DFT results

crystal & case & functional & remark & result \\
\hline
Ru(CH3C(O)CHC(CH2)O)(acac) adsorbed on Ru(0001) & acac: acetylacetonate & r2SCAN+rVV10//rev-vdW-DF2 & the same calculation in rev-vdW-DF2 missed its lab check & formation energy relative to Ru(s), CH4(g), H2O(g) and H2(g) 9.08 eV \\
CH3CH(O)CH2NCH adsorbed on δ-Ni2Si(100) (b < a < c setting) with Ni termination & - & RPBE//rev-vdW-DF2 & the same calculation in rev-vdW-DF2 missed its lab check & energy of formation from CH4(g), NH3(g), H2O(g) and H2(g) 5.37 eV \\
adsorbed SiCl2OH on Si-terminated tetragonal MoSi2(112) & - & rev-vdW-DF2 & this method missed its lab check & energy of formation from H2O(g), SiH4(g), HCl(g) and H2(g) -3.54 eV \\
CH3NH adsorbed on Si-terminated NbSi2(10-12) & - & rev-vdW-DF2 & this method missed its lab check & E_form (ref. CH4(g), NH3(g), H2(g)) -0.43 eV \\